Simulation summary

We ran MACE-MPA-0+D3(BJ) (machine-learned potential) on a two-dimensional crystal of trigonal PbCa<sub>2</sub>I<sub>6</sub> (space group P-31m, trigonal) (thickness 1 layer) and found that its E<sub>form</sub> is -1.58 eV/atom.

When a Co atom occupying a Cu lattice site (CoCu) (site 2 of 3) in orthorhombic Cu<sub>7</sub>Ag (space group Fmmm, orthorhombic) (1-in-28 replacement) is calculated with r²SCAN, the average DOS within approximately ±0.4 eV of the Fermi level is 0.302 states/eV per atom, the DOS spin polarization near E<sub>F</sub> is -5.48 % and the maximum site-projected spin moment is 1.894 Bohr magnetons.

When a neutral Ti interstitial (Ti<sub>i</sub>) in monoclinic TiYSi<sub>2</sub>O<sub>7</sub> (space group C2, monoclinic) (33-site supercell) is calculated with r²SCAN0 (remark: doubtful: the run may have ended in a false, metastable or unconverged electronic or spin state), the calculated maximum gap around the Fermi energy is 2.047 eV, the calculated HOMO-LUMO energy gap ΔE<sub>HL</sub> is 0.943 eV and the maximum site-projected spin moment is 1.395 Bohr magnetons.

We ran GGA-PBEsol on a Pd atom occupying an Ir lattice site (PdIr) (site 3 of 4) in tetragonal Ir<sub>9</sub>ZrHf<sub>2</sub> (space group P4/mmm, tetragonal) (dopant: Pd, 11.1%) and found that its average DOS within approximately ±0.4 eV of the Fermi level is 0.691 states/eV per atom.

We ran r²SCAN+D3(BJ)-ATM on the (10-10) surface of rhombohedral Cu<sub>2</sub>PtSc<sub>4</sub>Mg (space group R-3m, rhombohedral) (6.7 Å thick layer) and found that its electron work function is 3.38 eV.

When Pd substituting for Rh (site 2 of 4) in Ca3Rh8In (space group R3m) (1 in 32) is calculated with HSEsol, the average DOS within approximately ±0.4 eV of the Fermi level is 0.571 states/eV per atom.

We ran LDA on the (110) surface of cubic Zn<sub>2</sub>HfSc (space group Fm-3m, cubic) (9.3 Å thick layer) and found that its electron work function is 3.67 eV.

We ran HSE on a Na atom occupying a K lattice site (NaK) (site 1 of 2) in rhombohedral LaK<sub>3</sub>Br<sub>6</sub> (space group R-3, rhombohedral) (1-in-12 replacement) (remark: doubtful: it includes the strain energy of another functional's geometry) and found that its ΔE<sub>sub</sub> is 0.55 eV.

We ran r²SCAN+rVV10 on the neutral Ag vacancy (VAg) (13-fold site) in monoclinic Zn<sub>2</sub>Ag<sub>5</sub>Mg<sub>5</sub> (space group C2/m, monoclinic) (36-site supercell) and found that its average DOS within approximately ±0.4 eV of the Fermi level is 0.290 states/eV per atom.

We ran r²SCAN on the (010) surface of monoclinic Ga<sub>5</sub>Mg (space group C2/m, monoclinic) (8.0 Å thick layer) and found that its average DOS within approximately ±0.2 eV of the Fermi level is 0.365 states/eV per atom.

We ran rVV10 on Ga2TeS (space group P63mc) and found that its compression modulus is 30 GPa.

We ran BEEF-vdW on a Cl atom occupying a Te lattice site (ClTe) (site 1 of 2) in rhombohedral Bi<sub>3</sub>Sc<sub>8</sub>AsTe<sub>4</sub> (space group R-3m, rhombohedral) (1-in-8 replacement) and found that its average DOS within approximately ±0.4 eV of the Fermi level is 0.585 states/eV per atom.